MgScNpO6 (P-31c, no. 163) / r2SCAN / Sc 3d orbital occupancy per atom 1.1 / occupied Sc 3d band center relative to the valence band maximum -2.67 eV / Np 6d orbital occupancy per atom 1.7 / occupied Np 6d band center relative to the valence band maximum -3.65 eV / Np 5f orbital occupancy per atom 3.5 / occupied Np 5f band center relative to the valence band maximum -2.12 eV